DFT results

crystal  case  theory  remark  ¹⁷O NMR quadrupolar coupling parameter C_Q [MHz]  electric field gradient asymmetry parameter
amorphous InGaZnO4 generated with a cooling rate of 270 K/ps  O atom (bonded to 1 In and 3 Zn; 3.06 Å from the defect) at interstitial H (charge -1; as H on metal; nearest metals In at 1.9 Å, In at 1.9 Å, Zn at 2.9 Å, Ga at 3.1 Å and Zn at 3.7 Å)  r²SCAN  such values missed their lab check; a learned potential made the glass; usually not the lowest form at this charge; the sign means little, as η is near 1  -3.31  0.98